We ran PW91 on La2HfTiO7 in Imma and found that its ΔH_mix relative to La2Ti2O7 (Fd-3m) and La2Hf2O7 (Fd-3m) is 3.131 meV atom⁻¹.